Task: estimate the r²SCAN result for W diffusion along the coincidence interface of Ru(0001) with bcc Ta(110) (matched at 6:5 surface cells, rotated by 19.5°, Ta strained by 0.2% and -1.8%) (remark: this method missed its lab check; an idealized interface; metastable, as the host can rebuild around the defect).
Answer: ΔE(W_Ru–V_Ru) vs. the lowest-energy W configuration there 1.82 eV